## PdMoS4 (P21/c)
GGA-PBEsol results
Debye temperature from elastic constants: 449.5 K